Calculations on HgS$_{4}$Zn$_{3}$ in P6$_{3}$mc with DFT (r2SCAN) yield an E$_{f}$ of -0.8 eV per atom. With DFT (r2SCAN), we obtain for K3NaNb4O12 in Im-3m (remark: doubtful) a hole effective mass m$_{h}$* harmonically averaged over directions of 1.499 mₑ. Calculations on Hf$_{6}$InPbZn$_{4}$ in I4/mmm with vdW-DF2 yield an E$_{f}$ of 0.0 eV per atom. Calculations on a (110) slab of Hf$_{4}$N$_{5}$Ti in I4/m (19.9 Å film) with DFT (r2SCAN) yield a ⟨d$_{NN}$⟩ of 2.181 angstrom, a z$_{max}$ − z$_{min}$ of the slab's atomic positions of 18.96 angstrom and a shortest interatomic contact of 2.079 angstrom. With DFT (r2SCAN), we obtain for a (100) slab of AuNi$_{2}$Zn in I$\bar{4}$m2 (3.7 Å film) a work function Φ of 4.7 eV. Calculations on Al substituting for Sn (site 2 of 2) in Sn2BiTaO6 in R3 (1 in 8) with DFT (r2SCAN) (remark: doubtful: it includes the strain energy of another functional's geometry) yield a substitution energy E$_{sub}$ of -1.2 eV. With r2SCAN+rVV10, we obtain for a Ni-on-Co substitution (site 2 of 2) in Co$_{3}$Cu$_{4}$ in R$\bar{3}$m (16.7% Ni) a DOS within ~0.4 eV of E$_{F}$ of 0.598 states/eV per atom, a near-E$_{F}$ spin polarization of -50.61 %, a total magnetic moment per cell of 9.335 μB and a maximum spin magnetic moment on a single atom of 1.915 μB. With DFT-PBEsol, we obtain for a (001) slab of AgCu$_{8}$Pt$_{3}$ in C2/m (19.2 Å film) (remark: doubtful: the cells may differ in a second way, such as a distortion that only some of them made, so their differences needn't come from the stated change) a work function Φ of 5.0 eV. With SevenNet-l3i5 (machine-learned potential), we obtain for MgLa2HfO6 in R-3 an average volume per atom of 13 Å³ per atom. Calculations on P substituting for S in SrCuSF in P4/nmm (1 in 8) with hybrid DFT (HSE06) (remark: doubtful) yield a total magnetic moment per cell of 1 μB. With HISS, we obtain for the (110) surface of VWSn in I4/mmm (6.7 Å film) (remark: doubtful) a net spin moment of 0.6 μ_B/atom. Calculations on an In-on-Ge substitution (5-fold site) in Au$_{4}$Ba$_{2}$Ge$_{3}$Mg in C222 (1 in 9) with SG4 (remark: doubtful: it includes the strain energy of another functional's geometry) yield a substitution energy E$_{sub}$ of 0.1 eV. Calculations on a neutral missing Te atom in CrNi$_{3}$Te$_{4}$ in P$\bar{4}$3m (32-atom cell) with BLYP yield a DOS within ~0.4 eV of E$_{F}$ of 0.782 states/eV per atom and a maximum spin magnetic moment on a single atom of 0.089 μB. Calculations on AlGaMgSSe$_{2}$Te in P1 with hybrid DFT (HSE06) yield a calculated bandgap energy of 2.9 eV. Calculations on the neutral Sb self-interstitial in Ga$_{6}$InSb$_{7}$ in P1 (28-atom cell, from the pure elements) with DFT (LDA) (remark: doubtful: it includes the strain energy of another functional's geometry) yield an energy of formation of 2.5 eV. With mBEEF, we obtain for a Si-on-Al substitution (14-fold site) in Al$_{8}$Cr$_{4}$La in C2/m (1 in 16) a DOS within ~0.4 eV of E$_{F}$ of 0.576 states/eV per atom, a near-E$_{F}$ spin polarization of -7.62 %, a total magnetic moment per cell of 9.986 μB and a maximum spin magnetic moment on a single atom of 1.453 μB. Calculations on Ba2AuP in R3m with DFT-PBEsol yield a lowest optical-branch frequency at the BZ center (negative for an imaginary mode) of 53.66 cm-1. Calculations on MnNi$_{2}$Re$_{5}$Si$_{8}$Y$_{4}$ in I$\bar{4}$2m with DFT (r2SCAN) yield an average volume per atom of 16 Å³ per atom. With revPBE0, we obtain for K2H2MnOF5 in P21/m (remark: not the ground state) a calculated HOMO-LUMO gap of 4.066 eV and a maximum spin magnetic moment on a single atom of 3.462 μB. With Stillinger-Weber (force field), we obtain for Hg$_{4}$Se$_{2}$Te$_{3}$Zn in R3m a G$_{H}$ of 16.56 GPa, a Young's modulus (Voigt–Reuss–Hill average) of 44.55 GPa, an elastic stiffness constant C$_{11}$ of 69.63 GPa, an elastic stiffness constant C$_{12}$ of 36.57 GPa, an elastic stiffness constant C$_{13}$ of 35.24 GPa and an elastic stiffness constant C$_{33}$ of 79.01 GPa. Calculations on a Zn-on-Ga substitution (site 1 of 4) in AlAsGa$_{2}$Sb$_{2}$ in Pm (1 in 8) with BEEF-vdW yield a calculated HOMO-LUMO gap of 0.000 eV. Calculations on the (0001) surface of WCuAl in P3112 (4.2 Å film) with hybrid DFT (HSE06) yield a DOS within ~0.2 eV of E$_{F}$ of 0.696 states/eV per atom. With DFT (r2SCAN), we obtain for FS$_{2}$SnSr in P4/nmm an a-axis length of 3.905 angstrom, a unit-cell edge length c of 14.07 angstrom, a D$_{calc}$ of 4.481 g/cm³, a ⟨d$_{NN}$⟩ of 2.503 angstrom and a shortest interatomic contact of 2.407 angstrom. With BLYP, we obtain for a (10$\bar{1}$0) slab of In$_{5}$Sr in P6/mmm (9.0 Å film) (remark: doubtful: it includes the strain energy of another functional's geometry) a surface energy σ of 0.3 J/m^2. With SCAN+rVV10, we obtain for a (001) film of NiGaO3 (about 9 Å thick ({0001} on the underlying hexagonal axes), with Sc for the outermost Ga) a net spin moment of 0.2 μ_B/atom. Calculations on Fr2NbBr6 in Fm-3m with optB86b-vdW yield a DOS within ~0.2 eV of E$_{F}$ of 1.274 states/eV per atom. Calculations on the (11-20) surface of Ta2RuCoSi2 in R-3m (7.8 Å film) with BEEF-vdW yield a work function Φ of 4.7 eV. With hybrid DFT (HSE06), we obtain for Y3Au2Ga in P4/mmm a calculated bandgap energy of 0.0 eV. Calculations on a Ni-on-Fe substitution in cubic BaFeO$_{3}$ in Pm$\bar{3}$m (1 in 7) with DFT-PBEsol yield a DOS within ~0.4 eV of E$_{F}$ of 0.267 states/eV per atom, a near-E$_{F}$ spin polarization of -28.98 %, a total magnetic moment per cell of 23.42 μB and a maximum spin magnetic moment on a single atom of 2.729 μB. With DFT (r2SCAN), we obtain for the (100) surface of Mn2Pd6Ag in C2/m (12.3 Å film) (remark: not the ground state) a work function Φ of 4.3 eV. Calculations on a film with its surfaces parallel to the (100) planes of CuPd$_{2}$Zr (about 8 Å thick ({110} on the underlying tetragonal axes)) with DFT (LDA) yield a DOS within ~0.2 eV of E$_{F}$ of 0.897 states/eV per atom. With DFT (r2SCAN), we obtain for a Bi-on-Se substitution (4-fold site) in Se$_{4}$SnSr$_{2}$ in Ama2 (1 in 16) a total magnetic moment per cell of 1 μB and a maximum spin magnetic moment on a single atom of 0.348 μB.